DFT results

formula  system  theory  remark  result
(101)-oriented alpha-cristobalite SiO₂ with a silanol number of 4.9 OH/nm2 (all single silanols)  reaction O-GeMe3* + H → O-GeMe2* + CH4 (ligand's removal by a hydrogen atom; following O-H* + GeMe4 → O-GeMe3* + CH4; the grafted Ge is bonded to one O of the surface), 1.63 nm² cell  r²SCAN+rVV10  not checked against measurements  forward barrier from the adsorbed state 0.55 eV; E_TS relative to the separated reactants 0.50 eV; transition-state energy relative to the adsorbed products 1.83 eV; overall kinetic barrier (largest E_later − E_earlier over all pairs of states, counting desorption) 0.55 eV
Si(100)-(2×1) slab fully Cl-capped at the dimers, one Cl per dimer atom  etch step Cl(g) → Cl (on its neighbour Si), with none of the surface's bonds parted (the first reaction of Cl• near the Si-Si back bond of (*O)(*Si)(*SiCl)SiCl; O inserted in one of its back bonds), 1.18 nm² cell  r²SCAN+rVV10  this method missed its lab check on barriers; another bond may react more easily; its electronic state is in doubt; semilocal DFT tends to lower or remove radicals' barriers; the etchant has already bound at the start; the path was followed in a higher electronic state; the saddle may be that of another motion  activation energy from the initial state 0.21 eV
β-Si₃N₄(0001) with NH₂ and NH coverages of 6.0 and 6.0 nm⁻²  etch step (*N)2(*NH)Si(OCH3) + HF(g) → (*N)2(*NH)SiF + CH3OH(g) (HF replacing OCH3), 1.50 nm² cell  r²SCAN+rVV10  this method missed its lab check on barriers  forward barrier from the adsorbed state 2.02 eV
(-111) surface of monoclinic HfO₂, hydroxylated with 2.3 terminal and 2.3 bridging OH per nm²  reaction O-BCl2* + H2O → O-BCl(OH)* + HCl (co-reactant's ligand exchange; following O-H* + BCl3 → O-BCl2* + HCl; the grafted B is bonded to two O of the surface), 1.31 nm² cell  HSE06-D3(BJ)//r²SCAN+rVV10  r2SCAN+rVV10 missed its lab check on barriers; the barrier may be largely the molecule's release from another site; the reference surface relaxed to a lower form  forward barrier from the adsorbed state 1.59 eV; E_TS relative to the separated reactants 0.38 eV
(110) MgF₂ surface  ligand transfer F* + SiCl(CH3)3 → Cl* + SiF(CH3)3, which hands Cl to a top Mg atom (originally bonded to 5 F), 1.58 nm² cell  RPBE//r²SCAN+rVV10  r2SCAN+rVV10 missed its lab check on barriers  activation energy E_a, referenced to the adsorbed state 1.00 eV; TS energy relative to separated reactants 1.01 eV; E_TS − E_products(ads) 0.43 eV
clean Ge(111)-2×2 with adatoms  reaction GeH3CH3(g) → GeH2CH3* + H* (dissociative adsorption; GeH2CH3 goes to the Ge rest atom and H to the Ge adatom) at an adatom and the nearest rest atom (bare Ge and bare Ge), 1.66 nm² cell  r²SCAN+rVV10  this method missed its lab check on barriers; a lower path may exist  E_a (relative to the adsorbed state) 0.76 eV; transition state energy with respect to the isolated reactants 0.45 eV; reverse activation barrier E_a(rev) 1.56 eV; effective energy barrier (largest climb from any state to any later state on the path) 0.76 eV
adsorbate-free TiN(100)  reaction TiCl4 → TiCl3* + Cl* (dissociative adsorption), 1.16 nm² cell  r²SCAN+rVV10  this method missed its lab check on barriers; a structure isn't fully relaxed  E_a (relative to the adsorbed state) 1.26 eV; transition state energy with respect to the isolated reactants -3.13 eV; reverse activation barrier E_a(rev) 0.20 eV
H:InP(001)-2×2  reaction Zn(CH3)2(g) + H* → ZnCH3* + CH4(g) (exchange with a surface group; the molecule's C atom bonds to the surface group's H atom, and the rest of the molecule stays on the surface) at a surface P atom, one H on each dimer, 1.39 nm² cell  r²SCAN+rVV10  not checked against measurements  E_a (relative to the adsorbed state) 0.92 eV; transition state energy with respect to the isolated reactants 0.28 eV; barrier for the back reaction of the adsorbed products 1.61 eV; overall kinetic barrier for reaction and desorption (largest cumulative climb between any state and a later one) 0.92 eV
otherwise clean GaAs(111)A with the 2×2 reconstruction  reaction C(CH3)3* → H* + CH2C(CH3)2(g) (β-hydride elimination; the group's β H atom goes to a surface As atom that is bonded to its site) at two bonded surface atoms (Ga-C(CH3)3 and bare As), 1.66 nm² cell  HSE06-D3(BJ)//r²SCAN+rVV10  not checked against measurements  activation barrier 1.83 eV; barrier for the back reaction of the adsorbed products 0.49 eV
La₂O₃ glass  reaction La-O + H2 → La-H + H-O of one molecule with one La-O bond, at the bond with the lowest transition state found  r²SCAN on r²SCAN+rVV10 geometries  barely checked against measurements; a learned potential made the glass; probably about 0.2 eV too low, to judge by coupled cluster on molecules; the search is unsure in glasses with a metal; not counting bonds whose product is barely a minimum; the attacked bond doesn't fully break  activation barrier ΔE‡ referenced to the molecule's most stable precursor state at the bond 0.10 eV
WO₃ glass  reaction W-O + HBr → W-Br + H-O of one molecule with one W-O bond, at the bond with the lowest transition state found  rev-vdW-DF2 on r²SCAN+rVV10 geometries  barely checked against measurements; a learned potential made the glass; its cells are open ones, with large voids; probably about 0.2 eV too low, to judge by coupled cluster on molecules; the search is unsure in glasses with a metal; the molecule may have easier ways to react; the attacked bond doesn't fully break  activation barrier ΔE‡ referenced to the molecule's most stable precursor state at the bond 0.25 eV
Cl-covered Si₀.₅Ge₀.₅(100) surface (2×1, 1 Cl on each dimer atom)  etch step (*Si)2(*SiCl)GeCl + H(g) → (*Si)(*SiCl)GeHCl + *Si• (H• breaking the Ge-Si back bond, from the Ge side), at a site with one Ge that starts bonded to Cl at 2.16, Si at 2.40, Si at 2.41 and Si at 2.46 Å, whose 2.41 Å bond breaks, 1.22 nm² cell  r²SCAN+rVV10  this method missed its lab check on barriers; for an etchant aimed at that atom, though a free one may go elsewhere; no saddle was found; one random arrangement of the alloy; semilocal DFT tends to lower or remove radicals' barriers  activation energy relative to the start of the reaction path 0.00 eV
Al₂O₃ (amorphous, F coverage 7.2 nm⁻²)  etch step HBr(g) → Br (on 1 Al) + H (on 1 O), with the surface's O-Al and O-Al parted (HBr splitting its H-Br bond, starting over Al and O), 1.11 nm² cell  HSE06-D3(BJ)//r²SCAN+rVV10  not checked against measurements; a lower path may exist; a surface atom is also pulled from its site; one patch of a glass that a learned potential made; the surface is metastable, as it has a lower form  forward barrier from the adsorbed state 0.42 eV; barrier height relative to the separated reactants -0.26 eV; backward barrier 0.92 eV
F-covered Ta(110) (0.8 F atoms per nm² on the terrace)  etch step *TaF + *F → TaF2(g) (the Ta is an adatom, and takes F from the terrace), 1.23 nm² cell  rev-vdW-DF2//r²SCAN+rVV10  not checked against measurements; a higher saddle may lie on the way; its electronic state is in doubt  activation barrier 0.56 eV
I-covered Mo(110) (0.9 I atoms per nm² on the terrace)  etch step *MoI + *I → MoI2(g) (the Mo is an adatom, and takes I from the terrace), 1.12 nm² cell  rev-vdW-DF2//r²SCAN+rVV10  not checked against measurements; a higher saddle may lie on the way  activation barrier 0.30 eV; E_TS − E_products(ads) 0.11 eV
clean (-111)-oriented slab of monoclinic ZrO₂  ligand transfer O* + COF2 → O-COF* + F*, which hands F to a top Zr atom (originally bonded to 6 O), 1.33 nm² cell  ωB97M-V//r²SCAN+rVV10  not checked against measurements; a higher saddle may lie on the way; a lower path may exist; the ligand ends on another atom; the saddle covers only a later part of the step  activation energy E_a, referenced to the adsorbed state 0.18 eV; TS energy relative to separated reactants -1.67 eV
Zn₂SiO₄ glass  reaction Zn-O + H2 → Zn-H + H-O of one molecule with one Zn-O bond, at the bond with the lowest transition state found  PBE0-D3(BJ) on r²SCAN+rVV10 geometries  barely checked against measurements; a learned potential made the glass; probably about 0.2 eV too low, to judge by coupled cluster on molecules; the search is unsure in glasses with a metal; reducing the cations instead may be far more favourable; the attacked bond doesn't fully break; a higher saddle may lie on the way  activation barrier ΔE‡ referenced to the molecule's most stable precursor state at the bond 0.29 eV
ZnF2(110) with one added ZnF2 unit  ligand transfer F* + Sn(acac)2 → acac* + SnF(acac), which hands acac to the added Zn atom (originally bonded to 5 F), 1.65 nm² cell  RPBE//r²SCAN+rVV10  r2SCAN+rVV10 missed its lab check on barriers; a higher saddle may lie on the way; a lower path may exist; the saddle covers only a later part of the step  E_a (relative to an intermediate) 0.35 eV; TS energy relative to separated reactants 0.03 eV
hydroxylated MgO(111) with 13.1 bridging OH per nm²  reaction O-H* + TiCl4 → O-TiCl3* + HCl (first ligand exchange), 0.91 nm² cell  rev-vdW-DF2//r²SCAN+rVV10  r2SCAN+rVV10 missed its lab check on barriers; a lower path may exist; the path was followed in a higher electronic state; the saddle may be that of another motion  energy barrier measured from an intermediate 0.26 eV; transition state energy with respect to the isolated reactants -0.29 eV; barrier for the back reaction of the adsorbed products 1.61 eV; overall kinetic barrier for reaction and desorption (largest cumulative climb between any state and a later one) 0.43 eV
hydroxylated β-Ga2O3(010), with 5.8 terminal OH and 5.8 bridging OH per nm²  reaction O-GaEt2* + O3 → O-GaEt(CH2CH2-OOOH)* (oxidant's insertion; following O-H* + GaEt3 → O-GaEt2* + C2H6; the grafted Ga is bonded to one O and one OH of the surface), 1.37 nm² cell  RPBE//r²SCAN+rVV10  not checked against measurements; a higher saddle may lie on the way; a lower path may exist; an electron probably moves on adsorption; its electronic state is in doubt; one determinant describes ozone poorly; the surface has already gained unpaired spins  E_a (relative to the adsorbed state) 0.80 eV
Zr₂Al₂O₇ glass  reaction Al-O + H2 → Al-H + H-O of one molecule with one Al-O bond, at one 1.73 Å bond picked as typical, with the attacked Al bonded to 4 O, and the leaving O to 2 Al and 1 Zr at angles of 117° and 130° to the bond  PBE0-D3(BJ) on r²SCAN+rVV10 geometries  barely checked against measurements; a learned potential made the glass; other bonds change too; probably about 0.2 eV too low, to judge by coupled cluster on molecules; the search is unsure in glasses with a metal; includes the molecule's move from another atom, where it may react more easily; the attacked bond doesn't fully break  activation barrier ΔE‡ referenced to the molecule's most stable precursor state at the bond 0.91 eV
InN(0001) with adsorbed H  reaction B(C2H5)3(g) + H* → B(C2H5)2* + C2H6(g) (exchange with a surface group; the molecule's C atom bonds to the surface group's H atom, and the rest of the molecule stays on the surface) at a surface In atom, H on three top atoms in four, 1.30 nm² cell  RPBE//r²SCAN+rVV10  not checked against measurements  E_a (relative to the adsorbed state) 0.90 eV; transition state energy with respect to the isolated reactants 1.41 eV; barrier for the back reaction of the adsorbed products 1.14 eV; overall kinetic barrier for reaction and desorption (largest cumulative climb between any state and a later one) 1.41 eV
LiF(100)  ligand transfer F* + SiI4 → I* + SiFI3, which hands I to a top Li atom (originally bonded to 5 F), 1.18 nm² cell  rev-vdW-DF2//r²SCAN+rVV10  r2SCAN+rVV10 missed its lab check on barriers  activation energy E_a, referenced to the adsorbed state 1.02 eV; TS energy relative to separated reactants 0.63 eV; E_TS − E_products(ads) 0.18 eV
InGaZnO₄ glass  reaction Ga-O + H2O → Ga-OH + H-O of one molecule with one Ga-O bond, at the bond with the lowest transition state found  rev-vdW-DF2 on r²SCAN+rVV10 geometries  barely checked against measurements; a learned potential made the glass; probably about 0.2 eV too low, to judge by coupled cluster on molecules; the search is unsure in glasses with a metal; the molecule may have easier ways to react; a higher saddle may lie on the way; includes the molecule's move from another atom, where it may react more easily  activation barrier ΔE‡ referenced to the molecule's most stable precursor state at the bond 0.98 eV